Simulation summary

* monoclinic Sr$_2$AcPaN$_4$ [P2/m, no. 10]: r2SCAN meta-GGA calculated lowest direct bandgap including spin-orbit interaction 0.72 eV
* monoclinic Bi$_2$CuPdO$_6$ [P2$_1$/c, no. 14]: r2SCAN+U E$_f$ -1.00 eV/atom
* trigonal TlInSnBr$_6$ [P312, no. 149]: r2SCAN+rVV10 cell volume per atom 35.5 Å3/atom
* triclinic HgAl$_2$TeSe$_3$ [P1, no. 1]: r2SCAN+rVV10 mercury 5d occupation number per atom 10, band center ε_5d − E$_{VBM}$ of occupied Hg states -6.35 eV, aluminum 3p occupation number per atom 1.7, tellurium 5s occupation number per atom 1.7, band center ε_5s − E$_{VBM}$ of occupied Te states -10.46 eV, tellurium 5p occupation number per atom 4.5
* monoclinic CaEu(OH)$_2$I$_2$ [Cm, no. 8]: r2SCAN meta-GGA saturation magnetization 0.46 T
* rhombohedral BaSrAuAl [R3m, no. 160]: r2SCAN+rVV10 CIELAB lightness L* 81, CIELAB a* 0.00, color parameter b* 2, C* (CIELAB color) 3
* tetragonal Sc$_2$AsP [P4/mmm, no. 123]: r2SCAN meta-GGA Sc–As nearest-neighbor distance 2.70 angstrom, Sc–P nearest-neighbor distance 2.70 angstrom
* cubic RhPtZnGa [F$\bar{4}$3m, no. 216]: r2SCAN meta-GGA spectral position of the reflectivity minimum 430 nm, R$_{min}$ at the reflectivity dip 33 %
* triclinic C$_{18}$H$_{14}$N$_4$O$_2$ [P$\bar{1}$, no. 2]: r2SCAN+rVV10 mean Bader basin volume V$_{Bader}$ of C 9.6 Å3, mean Bader basin volume V$_{Bader}$ of H 5.6 Å3, mean Bader basin volume V$_{Bader}$ of O 17.9 Å3, mean Bader basin volume V$_{Bader}$ of N 14.0 Å3
* Sr2Pt4Ga3Ge [P-4m2]: r2SCAN meta-GGA ε$_1$ at 633 nm -9.7, ε″(633 nm) 17
* rhombohedral RbNpPo$_2$ [R$\bar{3}$m, no. 166]: r2SCAN+rVV10 magnetization M 0.00 μ_B/atom
* orthorhombic AlAm$_3$O$_6$ [Cmc2$_1$, no. 36]: r2SCAN meta-GGA cell volume per atom 14.3 Å3/atom